With HSE06 on r²SCAN geometries, we obtain for an O atom (bonded to 2 In, 1 Ga and 1 Zn; 3.98 Å from the defect) at interstitial H (charge +1; as a hydroxyl; nearest metals Zn at 2.4 Å, Zn at 2.5 Å, In at 2.7 Å, Ga at 2.7 Å and Zn at 2.8 Å) in InGaZnO4 quenched into the amorphous state at 3 K ps⁻¹ (remark: such values missed their lab check; a learned potential made the glass; includes a lasting rearrangement of the glass) a ¹⁷O C_Q of -2.82 MHz.